First-principles data

LAK gives HfTaGeO6 (space group Imm2) an electronic DOS in a window of about ±0.2 eV centered on the Fermi energy of 0.093 states/eV per atom.
DFT (PBEsol) predicts that hcp Cu ((11-20) in-plane biaxial strain of +1%) has a computed energy gap of 0.00 eV. Measurements on unstrained Cu (Fm-3m) find a band gap of 0 eV (a metal, no gap).
DFT (PBE) predicts that trigonal Mg2GeO4 (space group P-3m1) (under uniaxial strain of -1.6% in the [11-20] direction) has a computed lowest direct bandgap of 3.345 eV. Experiment gives Mg2GeO4 (spinel, Fd-3m) an optical gap of 5.1 eV (film, spectroscopic ellipsometry).
DFT-LDA gives w-BN ((10-10) in-plane biaxial strain of +1%) a strain energy E_s of 3.750 meV/atom and a mean biaxial stress (tension positive) of 10.23 GPa.
rev-vdW-DF2 predicts that tetragonal PtNiSi2 (space group P4mm) (under uniaxial strain of +3% in the [100] direction) has an electronic DOS in a window of about ±0.2 eV centered on the Fermi energy of 0.275 states/eV per atom, an average band velocity magnitude at E_F of 5.467 10⁵ m/s, a strain energy E_s of 2.798 meV/atom and a uniaxial stress (tension positive) of 2.233 GPa.
DFT (PBEsol) gives a sheet of Bi2Te2Se a lattice constant a of 4.264 angstrom, an average distance from each atom to its closest neighbor of 3.037 angstrom and a thickness d from the bottommost to the topmost atom of 7.202 angstrom.
DFT-LDA gives fluorite-type AuAl2 (pressurized to 3 GPa) an electronic DOS in a window of about ±0.2 eV centered on the Fermi energy of 0.299 states/eV per atom and an average band velocity magnitude at E_F of 10.93 10⁵ m/s.
DFT (PBE) predicts that cubic ZrRh (space group Pm-3m) has an electronic DOS in a window of about ±0.2 eV centered on the Fermi energy of 0.968 states/eV per atom and an average band velocity magnitude at E_F of 5.405 10⁵ m/s.
r2SCAN meta-GGA predicts that monoclinic Zn4SSe2Te (space group Cm) has an atomic volume of 23.2 Å^3/atom.
HSE06@PBE predicts that orthorhombic Al3P2As (space group Imm2) (+2% axial strain along [001] at fixed cross-section) has a computed energy gap of 2.12 eV.
r2SCAN meta-GGA gives rhombohedral Cd5S2SeTe2 (space group R3m) (under uniaxial strain of -2.25% in the [0001] direction) (remark: without LO-TO splitting) an ω_max(Γ) of 287 cm⁻¹.
PET-MAD-S 1.6 (machine-learned potential) predicts that rhombohedral Sc2InAl2N5 (space group R-3m) ((0001) in-plane biaxial strain of +1.5%) has an atomic volume of 10.6 Å^3/atom.
r2SCAN+D3(BJ) gives ferroelectric LiNbO3 (space group R3c) (under uniaxial strain of -3% in the [1-100] direction) an average high-frequency dielectric constant of 4.907 and a directionally averaged long-wavelength refractive index of 2.215. When unstrained LiNbO3 (R3c) is measured, the electronic permittivity is 4.5 (single crystal, at 1060 nm, square of refractive index at 1.06 um) and the refractive index is 2.29 (at 633 nm, zero field).
DFT-LDA gives tetragonal PbVO2Se (space group P4/mmm) (using the PbZrO2Se cell parameters) an electronic DOS in a window of about ±0.2 eV centered on the Fermi energy of 0.406 states/eV per atom, a near-E_F spin polarization of 94.31 % and a largest on-site spin moment of 1.395 μB.
SevenNet-l3i5 (machine-learned potential) predicts that FeCoB2 (space group I-4m2) has an atomic volume of 8.0 Å^3/atom.
revPBE gives monoclinic Co3NiGeSi3 (space group Pm) an electronic DOS in a window of about ±0.2 eV centered on the Fermi energy of 0.547 states/eV per atom.